Computed values

compound, functional, remark, energy cost of moving from the fcc to the hcp hollow [eV]
a single Ta adatom on Ru(0001) under 1.5% of biaxial tension, r²SCAN+rVV10, the program warned about an electronic state, -0.465